DFT results

PET-OMat-S (machine-learned potential) gives a (111)-oriented surface of L12 Pu3Ga (7.7 Å film) (remark: not the ground state) a surface energy per unit area of 0.92 J/m2.

r²SCAN gives Ge substituting for O (next to 4 La) in La2Zr2O7 [Fd-3m] (1 in 28) a substitutional energy of 11.56 eV.

GGA-PBEsol predicts that CdZnS2 [P3m1] has a volume per atom of 21.9 Å^3/atom.

GGA-PBEsol gives SrCaCu4O6 [Pmm2] a heat of formation of -1.42 eV atom⁻¹.